When GaAs (F-43m) is measured, the formation enthalpy is -71 kJ/mol (298 K). According to PET-MAD-S 1.6 (machine-learned potential), SC16 GaAs (Pa$\bar{3}$, #205) has a ΔE$_{f}$ of -0.3 eV atom⁻¹.
At the Tersoff (force field) level, zinc-blende BeO shows a total energy with respect to the P42/mnm structure of -162.8 meV/atom.
According to GGA-PBEsol, cubic IrRhAgGa (F$\bar{4}$3m, #216) (cell parameters taken from IrRhZnGa) (remark: without LO-TO splitting) has a highest phonon wavenumber at q = 0 (without LO–TO splitting) of 259 cm-1.
According to GGA-PBEsol, monoclinic CrCuTe$_{4}$ (P2/m, #10) has a magnetic moment of 0.4 μB per atom.
According to GGA-PBEsol, tetragonal Cd$_{4}$HgO$_{5}$ (I4/m, #87) (remark: without LO-TO splitting) has a highest phonon wavenumber at q = 0 (without LO–TO splitting) of 369 cm-1.
At the HSE level, tetragonal HfAlC$_{2}$ (P4/mmm, #123) shows a volume of 11 Å³ per atom.
According to HSE, rhombohedral InGa$_{4}$P$_{2}$Bi$_{3}$ (R3m, #160) has a theoretical energy gap of 0.0 eV.
At the r²SCAN level, RuNi2Ge3 (P4/mmm) shows a volume of 13 Å³ per atom.
According to r²SCAN, Sc4Ag4Al3In (Imm2) has a ΔE$_{f}$ of -0.4 eV atom⁻¹.
At the HISS level, Ga2Al2P3As (P3m1) shows a theoretical minimum vertical band gap of 2.377 eV.
At the MN15-L level, VMnGa (I4mm) (-1.5% uniaxial strain along [001]) shows a D(E) averaged from about 0.2 eV below to about 0.2 eV above E$_{F}$ of 0.934 states/eV per atom and an average Fermi velocity of 2.470 10⁵ m/s.
According to SG4, orthorhombic NbTaWMo (Cmm2, #35) has a ΔE$_{f}$ of -0.1 eV atom⁻¹.
At the GGA-PBEsol level, tetragonal RuB (I4$_{1}$md, #109) shows a volume of 10 Å³ per atom.
According to GGA-PBEsol, trigonal B$_{6}$NP$_{5}$ (P3m1, #156) has an electron band mass of 0.37 m0.
According to LDA, tetragonal La$_{3}$AuZn$_{2}$ (P4/mmm, #123) has a ΔE$_{f}$ of -0.4 eV atom⁻¹.
According to HSE06+D3, monoclinic WMoSe$_{4}$ (Cm, #8) (at 2 GPa) has a wavenumber of the lowest-lying optical phonon at the Brillouin zone centre (negative if imaginary) of 108.1 cm-1.
At the PET-OMat-S+D3(BJ) (machine-learned potential) level, tetragonal Ga$_{2}$Al$_{3}$Bi$_{5}$ (I$\bar{4}$m2, #119) shows a volume of 32 Å³ per atom.
According to r²SCAN, tetragonal LaIrSiO (P4/nmm, #129) has a crystallographic density D$_{x}$ of 9.424 g/cm3, a mean nearest-neighbor separation of 2.086 Å, a unit-cell edge length a of 4.057 Å, a c of 8.035 Å and a first-shell ⟨d⟩ at the O site of 1.744 Å.
At the PET-OMAD-S (machine-learned potential) level, orthorhombic In$_{2}$GaBSb$_{2}$As$_{2}$ (Pmm2, #25) shows a θ$_{D}$ from the mean sound velocity of 241.6 K.
According to PET-MAD-S 1.6+D3(BJ) (machine-learned potential), BiNbBaO6 (P312) has an isotropic shear modulus μ (Hill approximation) of 31.46 GPa, an E$_{Hill}$ of 83.98 GPa, a C$_{11}$ of 181.2 GPa, a C$_{12}$ of 105.3 GPa, a C$_{13}$ of 48.83 GPa and a C$_{33}$ of 84.16 GPa.
According to r²SCAN, tetragonal WO$_{3}$ (P4/nmm, #129) (remark: without LO-TO splitting) has a highest phonon wavenumber at q = 0 (without LO–TO splitting) of 1055 cm-1.
At the GGA-PBEsol level, hexagonal LiSrP (P$\bar{6}$m2, #187) (under biaxial strain of +2.4% in the (11$\bar{2}$0) plane) shows an E(ε) − E(0) of 7.843 meV/atom and a mean in-plane stress (negative in compression) of 2.282 GPa.
At the LDA (VWN) level, orthorhombic LaNi$_{3}$Ag$_{2}$ (Cmmm, #65) shows a D(E) averaged from about 0.2 eV below to about 0.2 eV above E$_{F}$ of 0.641 states/eV per atom.
At the HISS level, hexagonal NbCuSe$_{2}$ (P6$_{3}$mc, #186) shows a volume of 19 Å³ per atom.